Computed values

PBEsol gives Ag₂ZnSiSTe₃ (Cm, No. 8) an enthalpy of formation of -0.18 eV/atom.
r²SCAN gives Zr₄AlAsN₂ (P-6m2, No. 187) (same cell size and shape as Ti₄AlAsN₂) an electrical resistivity at 300 K of 25.4 μΩ-cm.